DFT results

Ti3Al8N12 (P31m, no. 157) by r2SCAN => net magnetic moment 0.00 μB per atom
Pt3MnO4 (Pm-3n, no. 223) by r2SCAN+U => net magnetic moment 0.00 μB per atom
AlGa4Zn5 (P4/mmm, no. 123) by r2SCAN => net magnetic moment 0.00 μB per atom
Mg11Ba6F34 (P-1, no. 2) by r2SCAN => net magnetic moment 0.00 μB per atom
hexagonal sodium phosphide (P6_3/mmc, no. 194) by r2SCANh => net magnetic moment 0.00 μB per atom
SnGa2Tc (P4_2/mnm, no. 136) by r2SCAN+rVV10 => net magnetic moment 0.00 μB per atom
Zn2CdBeP4 (P2_1, no. 4) by r2SCAN => net magnetic moment 0.00 μB per atom
LiFe2CrV2O8 (C2221) by r2SCAN+U => net magnetic moment 0.21 μB per atom
PtScLi (F-43m, no. 216) by r2SCAN => net magnetic moment 0.00 μB per atom
TiNbBi2 (P4mm) by r2SCAN+D4 => net magnetic moment 0.00 μB per atom
Re2WO6 (P4_2/mnm, no. 136) by r2SCAN => net magnetic moment 0.00 μB per atom
Al3AgNaSi (P4/nmm, no. 129) by r2SCAN => net magnetic moment 0.00 μB per atom